DFT results

CN|Ge4|Br at −0.5% strain with 20×10¹² electrons per cm² was studied in VASP (PBE, rigid bands), where its Stark shift of the gap equals -39 meV.
Within our DFT code (LDA, rigid bands), H|Si1Ge1|H with 15×10¹² electrons per cm² is found to have a Stark shift of the gap of -20 meV, a gate voltage of 2.04 V and a capacitance-equivalent thickness of 1.68 nm.